Computed values

Crystal, Case, Method, Remark, Shortest Cu–Cu bond length [angstrom], Longest Cu–Cu bond length [angstrom], Surface–adsorbate Cu–Cl bond length [angstrom]
clean Cu(111), "surface Cu atom (bonded to 9 Cu, and to Cl of the adsorbate; level with the adsorbate-free surface's top heavy atom; one of 6 alike) beside intact adsorbed MoOCl4, coverage 1.14 per nm²", r2SCAN+rVV10, "at best metastable, as a reacted form is lower", 2.49, 2.56, 2.44